First-principles data

DFT (r2SCAN) gives the UNi4Pt(211) surface (F-43m) a surface energy γ of 2.27 J m⁻².

HSE06, on the structure from r2SCAN+U, of the electrons alone, at long wavelengths predicts that Y2MnFeO6 (P21/c) has a refractive index (RI) of 2.234 and an optical anisotropy Δn of 0.080.